Ca6Sn2O (space group P-3m1, #164)
functional: HSE06
remark: doubtful: it includes the strain energy of another functional's geometry
formation energy: -1.10 eV/atom

Sb4Se4TeS (space group C2/m, #12)
functional: r2SCAN+D3(BJ)
formation energy: -0.23 eV/atom

Zr2MoGe6 (space group C222)
functional: GGA-PBEsol
formation energy: -0.49 eV/atom

YAgIn5 (space group P4/mmm)
functional: PET-OMAD-S (machine-learned potential)
formation energy: -0.25 eV/atom

Ti8InPbSn2 (space group Imm2, #44)
functional: PET-OMAD-S (machine-learned potential)
formation energy: -0.28 eV/atom

HfCoGe2 (space group P4/nmm, #129)
functional: GGA-PBEsol
formation energy: -0.57 eV/atom

V3Ni2Ir (space group C2/m)
functional: GGA-PBEsol
formation energy: -0.33 eV/atom

Ca3RhIn3Ge2 (space group P-62m, #189)
functional: GGA-PBEsol
formation energy: -0.60 eV/atom